Simulation summary

| compound | space group | method | remark | result |
|---|---|---|---|---|
| Zr2Y2N3 | R-3m, no. 166 | DFT-r2SCAN | the magnetic order is undecided | largest atomic moment 0.04 μB; magnetisation 0.03 T; size of the spin polarisation at Fermi level 32 % |
| MnVP2 | Pmc21, no. 26 | DFT-r2SCAN | the magnetic order is undecided | largest atomic moment 2.91 μB; magnetisation 0.00 T; size of the spin polarisation at Fermi level 0.00 %; lead of parallel spins over the best other order -5 meV per magnetic atom |
| MoCu15Lu16O48 | P-1, no. 2 | r2SCAN+U | - | largest atomic moment 0.62 μB; magnetisation 0.01 T; size of the spin polarisation at Fermi level 99 %; lead of parallel spins over the best other order -5 meV per magnetic atom |
| MnAgF5 | C2/c, no. 15 | DFT-r2SCAN | - | largest atomic moment 2.63 μB; magnetisation 0.36 T; size of the spin polarisation at Fermi level 100 %; lead of parallel spins over the best other order 12 meV per magnetic atom |
| Ti4V3 | P21/m | DFT-r2SCAN | - | largest atomic moment 2.06 μB; magnetisation 0.00 T; size of the spin polarisation at Fermi level 0.00 % |
| V3NaO7 | Pmmn, no. 59 | DFT-r2SCAN | the magnetic order is undecided | largest atomic moment 0.61 μB; magnetisation 0.17 T; lead of parallel spins over the best other order -1 meV per magnetic atom |
| WBi23Te24Se24 | P1, no. 1 | r2SCAN+rVV10 | the magnetic order is undecided | largest atomic moment 1.05 μB; magnetisation 0.01 T; size of the spin polarisation at Fermi level 5 %; lead of parallel spins over the best other order 0.0 meV per magnetic atom |
| Y2S | P4/nmm | DFT-r2SCAN | - | largest atomic moment 0.12 μB; magnetisation 0.00 T; size of the spin polarisation at Fermi level 0.00 %; lead of parallel spins over the best other order -7 meV per magnetic atom |